First-principles data

With GGA-PBE, we obtain for In6As2PSb3 in P31m a ΔE_f of -0.14 eV/atom.
Calculations on B3PN2 in Cmc21 with GGA-PBE (remark: doubtful) yield a m_e* of 0.40 m0.
Calculations on a freestanding sheet of rhombohedral ordered AlTe₀.₅Se₀.₅ in R3m (number of layers: 4) with LDA yield a calculated lowest direct bandgap of 1.236 eV.
Calculations on a freestanding sheet of HfSnSe₄ with GGA-PBE (remark: doubtful: it includes the strain energy of another functional's geometry) yield an E_mix (reference: SnSe₂ and HfSe₂ sheets of the same type) of 49.62 meV per atom.
With GGA-PBE, we obtain for the (010) surface of KSb in P21/c (14.2 Å film) a surface formation energy of 0.33 J m-2.
Calculations on monoclinic PbGeSi in Cm with rSCAN (remark: doubtful: it includes the strain energy of another functional's geometry) yield a ΔE_f of 0.23 eV/atom.
With BLYP, we obtain for C15 ZrFe₂ a N(E) within ~0.4 eV of E_F of 0.905 states/eV per atom, a spin polarisation in the vicinity of the Fermi level of -14.52 % and a maximum local spin moment of 1.723 Bohr magnetons. As measured, ZrFe2 (Fd-3m) has an ordered moment of 1.56 μB (MgCu2 type, for Fe).
With r²SCAN, we obtain for a neutral Mg vacancy in cubic ordered LaMg₀.₇₅Zn₀.₂₅ in Im3̄m (32 atoms per supercell) an average outward movement of the atoms coordinating the defect site of -0.090 Å and a displacement d_max of the most displaced host atom of 0.103 Å.
With optB86b-vdW, we obtain for a sheet of SnBiInTe4 in R3m (2 layers) (remark: doubtful: the gap is so narrow that the bands may be crossed or inverted) a calculated electronic band gap of 0.10 eV.
Calculations on rhombohedral ordered AlP₀.₅As₀.₅(112̄0) surface in R3m (film thickness 17.8 Å) with GGA-PBEsol yield an ionization potential (IP) of 5.47 eV.
With GGA-PBEsol, we obtain for trigonal Cd₆S₅Se in P3̄m1 a lattice parameter a of 3.848 Å and a lattice parameter c of 18.89 Å.
Calculations on tetragonal Hf₃TiC₂N₂ in P4mm with GGA-PBE yield a N(E) within ~0.4 eV of E_F of 0.238 states/eV per atom.
Calculations on a neutral B-on-As antisite in BAs in I-4m2 (under -0.8% of biaxial strain in the (001) plane, 32-atom cell) with GGA-PBE (remark: doubtful) yield a total spin magnetic moment of the cell of 0.332 Bohr magnetons and a maximum local spin moment of 0.010 Bohr magnetons.
Calculations on a neutral Ta vacancy (site 1 of 2) in monoclinic LuScTa₂O₈ in P2 (24 atoms per supercell) with GGA-PBEsol (remark: doubtful) yield a total spin magnetic moment of the cell of 2.405 Bohr magnetons and a maximum local spin moment of 0.557 Bohr magnetons.
Calculations on the (001) surface of high-temperature clinoenstatite (MgSiO3) in C2/c (9.8 Å film) with HSE06@PBE yield a calculated electronic band gap of 4.97 eV. Experiment gives bulk MgSiO3 (enstatite, Pbca) a band gap of 8.8 eV (300 K, normal-incidence specular reflectance).
With GGA-PBEsol, we obtain for orthorhombic iron diantimonide (FeSb₂) in Pnnm a N(E) within ~0.2 eV of E_F of 0.871 states/eV per atom, a spin polarisation in the vicinity of the Fermi level of -65.96 % and a maximum local spin moment of 1.058 Bohr magnetons.